Calculated properties

1. gallium zinc oxide (amorphous, 1 Ga per 5 Zn), O atom (bonded to 4 Zn at 1.93 to 2.08 Å), pristine structure from quench run 7: HSE06 on r²SCAN geometries (remark: such values missed their lab check; a learned potential made the glass) C_Q(¹⁷O) 4.10 MHz
2. amorphous 5:1:3 indium-gallium-zinc oxide, Ga atom (bonded to 4 O; 2.74 Å from the defect) at interstitial H (charge -1; as a hydroxyl; nearest metals Zn at 2.6 Å, Zn at 2.6 Å, In at 2.6 Å, In at 2.6 Å and Ga at 2.7 Å): LAK on r²SCAN geometries (remark: such values missed their lab check; a learned potential made the glass; metals trap two of the electrons, and in HSE06 such forms are almost never as stable as charge +1; includes a lasting rearrangement of the glass) ⁷¹Ga QCC (C_Q) -7.7 MHz